At the rMS-RPBEl level, GaIn2AlMg10Ca2 (C2) shows a theoretical band gap of 0.00 eV.